First-principles data

- monoclinic HfO2 (P21/c), Hg on Hf's site, charge -1, spin 1/2, about C1 symmetry, nucleus: Hf with 7 O at 2.01 to 2.32 Å, 4.65 Å from the atom with the most spin: hybrid DFT (HSE06) (remark: the isotropic part lacks core polarization) ¹⁷⁷Hf principal hyperfine coupling constant (smallest in magnitude) 10.7 MHz, ¹⁷⁷Hf principal hyperfine coupling constant (middle by magnitude) 11.0 MHz, ¹⁷⁷Hf A-tensor eigenvalue of largest magnitude 18.4 MHz